* clean Ge(001)-2x1 with its in-plane lattice constant changed by −3.0%, reaction AsH3(g) → AsH2* + H* (dissociative adsorption) at the two atoms of one dimer (bare Ge and bare Ge), A = 2.41 nm² per surface cell: RPBE//r2SCAN+rVV10 (remark: r2SCAN+rVV10 missed its lab check on barriers) activation energy with respect to the adsorbed reactant 0.76 eV, energy of the transition state above the separated reactants 0.59 eV, reverse activation barrier Ea(rev) 1.52 eV
* OH-covered (0001) face of α-Al₂O₃ bearing 15.3 bridging OH groups per square nanometre, ordered monolayer of the aminosilane C8H21NSi (O-H* + R-SiMe2(NMe2) → O-SiMe2R* + HNMe2, R = butyl): optB88-vdW on rev-vdW-DF2 geometries (remark: not checked against measurements; a small difference, which magnifies errors) differential reaction energy per molecule from 2.04 to 2.56 molecules/nm² (negative = favorable) -0.9 eV, differential reaction energy per molecule from 2.56 to 3.41 molecules/nm² (negative = favorable) 2.7 eV